DFT (r2SCAN) gives MgPtCu2 (space group I-4m2) a 5d-projected local density of states at the Fermi level per eV per platinum atom of 0.17 and a 3d-projected local density of states at the Fermi level per eV per copper atom of 0.074. DFT (r2SCAN) gives Ca2MgGa7 (space group P-4m2) a 3d-projected local density of states at the Fermi level per eV per calcium atom of 0.19, a 4s-projected local density of states at the Fermi level per eV per gallium atom of 0.037 and a 4p-projected local density of states at the Fermi level per eV per gallium atom of 0.19. DFT (r2SCAN) gives FeCoAlSi (space group Pmmm) a 3d-projected local density of states at the Fermi level per eV per iron atom of 0.21, a 3d-projected local density of states at the Fermi level per eV per cobalt atom of 0.16, a 3p-projected local density of states at the Fermi level per eV per aluminum atom of 0.044 and a 3p-projected local density of states at the Fermi level per eV per silicon atom of 0.050. DFT (r2SCAN) predicts that Sc2Pt3Al9 (space group C2/c) has a 3d-projected local density of states at the Fermi level per eV per scandium atom of 0.92, a 5d-projected local density of states at the Fermi level per eV per platinum atom of 0.13 and a 3p-projected local density of states at the Fermi level per eV per aluminum atom of 0.11. r²SCAN+rVV10 gives CuSbSe2 (space group Pm) a 3d-projected local density of states at the Fermi level per eV per copper atom of 0.041, a 5s-projected local density of states at the Fermi level per eV per antimony atom of 0.00, a 5p-projected local density of states at the Fermi level per eV per antimony atom of 0.007 and a 4p-projected local density of states at the Fermi level per eV per selenium atom of 0.024. DFT (r2SCAN) predicts that Ca5Al5Sn (space group P-6m2) has a 3d-projected local density of states at the Fermi level per eV per calcium atom of 0.30, a 3p-projected local density of states at the Fermi level per eV per aluminum atom of 0.34, a 5s-projected local density of states at the Fermi level per eV per tin atom of 0.017 and a 5p-projected local density of states at the Fermi level per eV per tin atom of 0.45. DFT (r2SCAN) predicts that La2Pt4InSn (space group P-3m1) has a 5p-projected local density of states at the Fermi level per eV per tin atom of 0.57. DFT (r2SCAN) predicts that Nb2CoPt5 (space group Amm2) has a 4d-projected local density of states at the Fermi level per eV per niobium atom of 0.58, a 3d-projected local density of states at the Fermi level per eV per cobalt atom of 0.39 and a 5d-projected local density of states at the Fermi level per eV per platinum atom of 0.20.